ωB97M-V//r2SCAN+rVV10 run on amorphous HfOF2, reaction HfI* + F* + SiI4(g) → HfI2* + SiFI3(g) at a top Hf atom (originally bonded to 6 F), 1.39 nm² cell (remark: not checked against measurements; a state may be metastable; one site of one small amorphous model) finished: reaction energy of the ligand's uptake = -0.22 eV